According to PBEsol ΔSCF on r²SCAN+rVV10 geometries, an O atom (in C2H5O; bonded to C, and to 2 Zn of the surface) of reacted Si(OEt)4 (split into C6H15O3Si (on O and Zn) and C2H5O (on Zn)) on bare a-InGaZnO4 (coverage 0.86 per nm²) (remark: not checked against measurements; one small patch, and a learned potential made the glass; other products may be lower) has an O 1s XPS chemical shift with respect to gaseous tetraethyl orthosilicate (O bonded to C and Si) of -0.58 eV.